{"formula": "aqueous [Ce(C10H12N2O8)(H2O)2] complex", "case": "distorted dodecahedral, singlet, ligand bound by 2 amine N and 4 carboxyl O; ligand, in any protonation state: ethylenediaminetetraacetate", "xc": "ωB97M-V/SMD//B3LYP-D4 with no outer waters", "Wiberg bond order from Ce to the ligand's carboxyl O": 0.70, "Wiberg bond order from Ce to the ligand's amine N": 0.35, "Wiberg bond order from Ce to water": 0.35}